| Formula | Symmetry | Theory | Specific isochoric heat capacity c_v at T = 298 K [J/g·K] |
|---|---|---|---|
| BaCaAlF7 | P2/c | r2SCAN | 0.613 |